DFT results

NbSiAs (space group P4/nmm), partner: Cu(001), face: (0 0 1) / r2SCAN / work of adhesion to Cu(001) by r2SCAN: 2.30 J/m² / wetting ratio with Cu(001) by r2SCAN: 0.66 / energy of the interface with Cu(001) by r2SCAN: 0.37 J/m²